Calculated properties

We ran HISS on the oxygen vacancy complexed with substitutional carbon on the silicon site in α-quartz silica (net spin 0 μB at charge -2 and 1 μB at charge -3, in a metastable form at charge -2) (remark: it has rearranged away from the named sites; an unsure charge correction; this method missed its lab check) and found that its transition level above valence band (-2/-3) is 8.33 eV and its transition level below conduction band (-2/-3) is 0.64 eV. When the gas-phase ligand-exchange reaction VCl4 + Al(C2H5)3 → V(C2H5)Cl3 + Al(C2H5)2Cl is calculated with ωB97X-D3(BJ), the V-C distance (new bond in the first product) is 1.96 Å, the V-C Mayer bond order (new bond in the first product) is 1.10, the Hirshfeld charge on the V in the first product is 0.33 e, the Al-Cl distance (new bond in the second product) is 2.11 Å, the Al-Cl Mayer bond order (new bond in the second product) is 1.14 and the Hirshfeld charge on the Al in the second product is 0.56 e. When nickel in an interstitial position complexed with selenium at a substitutional site in silicon (Si) (net spin 1 μB at charge +1 and 0 μB at charge 0) is calculated with HISS (remark: such values missed their lab check), the emission width at 0 K (electron capture at charge +1) is 0.06 eV and the emission width at 0 K (hole capture at charge 0) is 0.07 eV. When substitutional carbon on the nitrogen site complexed with substitutional carbon on the nitrogen site in hexagonal boron nitride (at the measured lattice, charge -1, spin 1/2, about C2v symmetry, nucleus: N with 3 B at 1.43 to 1.46 Å, 2.54 Å from the atom with the most spin, mean of 2 alike) is calculated with HSE06, the isotropic ¹⁴N hyperfine coupling a is 0.20 MHz, the axial ¹⁴N hyperfine coupling b (A∥ = a + 2b) is 0.84 MHz, the quadrupole coupling eQVzz/h of ¹⁴N is -0.50 MHz, the field-gradient asymmetry η is 0.12, the net spin on the atom (in its Voronoi cell) is 0.016 electrons and the net p spin on the atom (in its PAW sphere) is 0.011 electrons. When the reaction of SiCl(CH3)2(NH2) with NH3 to form SiCl(CH3)(NH2)2 and CH4 in the gas phase is calculated with ωB97X-D3(BJ), the Si-N distance (new bond in the first product) is 1.70 Å, the Si-N Mayer bond order (new bond in the first product) is 1.24, the Hirshfeld charge on the Si in the first product is 0.43 e, the H-C distance (new bond in the second product) is 1.10 Å and the H-C Mayer bond order (new bond in the second product) is 1.00. We ran HSE06 on Ag on Si's site in 3C-SiC in F-43m (3C polytype, charge 0, spin 3/2, about Td symmetry, nucleus: C with 3 Si at 1.85 Å and 1 Ag at 2.14 Å, 2.14 Å from the atom with the most spin, mean of 4 alike) and found that its principal ¹³C hyperfine value (smallest in size) is 2.09 MHz, its principal ¹³C hyperfine value (middle in size) is 2.09 MHz, its principal ¹³C hyperfine value (largest in size) is 40.9 MHz and its core-polarization part of the isotropic ¹³C hyperfine coupling is -16.5 MHz. We ran B2GP-PLYP-D3(BJ)//ωB97X-D3(BJ) on the gas-phase ion-pair formation e⁻ + AsCl2(SMe) → AsCl2⁻ + SMe⁺ (rearranged) + e⁻ (remark: not checked against measurements; a ground state's spin is unsure) and found that its thermochemical threshold energy at 0 K is 8.68 eV. We ran HSE06 on substitutional tin on the tellurium site in tellurobismuthite (bismuth telluride) (on the 6c site with 3 Bi + 2 Te neighbours at a mean 3.36 Å, with the pure elements as reservoirs) (remark: not checked against measurements) and found that its formation energy with Fermi level in mid gap is 1.40 eV, its most stable charge with Fermi level in mid gap is 0.00 e, its formation energy with Fermi level at valence band top (charge 0) is 1.40 eV and its formation energy with Fermi level at valence band top (charge -1) is 1.89 eV. When outward phosphorus transport at the (110)-oriented molybdenum surface (1.8 P atoms/nm², from its most stable site up to 2.15 Å deep to that on the surface) is calculated with rev-vdW-DF2 (remark: not checked against measurements; metastable, as a structure with a displaced host atom lies over 1 eV lower; the saddle leads to a state with a displaced host atom; not the effective barrier, as the route passes a lower minimum that would trap the atom), the energy of the saddle point relative to the starting site (without zero-point energy) is 0.00 eV. We ran rev-vdW-DF2 on Si3H8 adsorbed on Co/Si-terminated CoSi(100) precovered with 0.6 iPr-dad per nm² (1.56 nm² cell, iPr-dad: 1,4-diisopropyl-1,4-diazabutadiene) (remark: this method missed its lab check on clean surfaces; an adsorbate has partly split; an adsorbed state may be short-lived; it may split as it lands) and found that its adsorption energy (negative if bound) is -3.52 eV. When a C atom (in C14H17Ru; bonded to H, 2 C and Ru, and to Ta of the surface) of reacted Ru(EtCp)2 (split into C14H17Ru (on Ta) and H (on Ta)) on clean Ta(110) (coverage 0.81 per nm²) is calculated with r²SCAN ΔSCF on r²SCAN+rVV10 geometries (remark: its lab check passed, but had no case like this; other products may be lower), the core-level C 1s binding energy (from the Fermi level, calibrated to one measured line) is 284.69 eV. When a surface O atom (bonded to 3 Hf, and to Zr of the adsorbate; 0.5 Å below the adsorbate-free surface's top heavy atom; one of 2 alike) beside the adsorbed product of the step Zr(NMe2)4 → Zr(NMe2)3* + NMe2* on bare m-HfO2(-111) surface (coverage 0.76 per nm²) is calculated with PBEsol ΔSCF on r²SCAN+rVV10 geometries (remark: its lab check passed, but had no case like this; the product may have lower forms), the core-level O 1s binding energy (from the vacuum level of the adsorbate-free surface, calibrated to one measured line) is 535.63 eV and the core-level O 1s binding-energy shift (relative to the substrate's own line) is -0.03 eV.